Simulation summary

Within LDA, ordered Mg0.25Cd0.25Zn0.5O [Pmm2, No. 25] is found to have a V/N of 12.4 Å^3/atom.

Within SevenNet-0 (machine-learned potential), Fe2GaN3 [Imm2] (-1.2% biaxial strain in the (100) plane) is found to have a V/N of 10.3 Å^3/atom.

Co3Fe3Si2 [R3m, No. 160] (-1.5% biaxial strain in the (0001) plane) was studied in LDA, where its theoretical Eg equals 0.00 eV.

Within LDA, ordered Sn0.25Si0.75O2 [C2/m, No. 12] (+2% uniaxial strain along [010]) (remark: doubtful: it includes the strain energy of another functional's geometry) is found to have a strain energy of 8.806 meV per atom.

AuNPTl [R3m, No. 160] (at 3 GPa) was studied in r²SCAN+D3(BJ), where its V/N equals 18.9 Å^3/atom.

Within SevenNet-0 (machine-learned potential), InO6Sc3 [Pm, No. 6] is found to have a formation energy from the elements of -2.96 eV/atom.

Within PBE, Li2O4SiSr [P3121, No. 152] (at 10 GPa) is found to have a theoretical smallest direct gap of 5.519 eV.

Within LDA, ordered W0.25Mo0.75O3 [Pm, No. 6] is found to have a conduction-band effective mass of 0.91 mₑ.

Within rev-vdW-DF2, MoN2Ta [P-6m2, No. 187] is found to have a theoretical Eg of 0.00 eV.

AlAs3Ga2 [Cc, No. 9] was studied in PBEsol (remark: doubtful: it includes the strain energy of another functional's geometry), where its formation energy from the elements equals -0.34 eV/atom.

CaFeH6Mg [F-43m, No. 216] was studied in r2SCAN, where its theoretical Eg equals 2.17 eV.

ordered AlTa0.5Nb0.5O4 [Cm, No. 8] (+3.6% biaxial strain in the (001) plane, other dimensions held) was studied in PBEsol (remark: doubtful), where its directional harmonic mean hole mass ⟨1/mh*⟩⁻¹ equals 3.633 mₑ.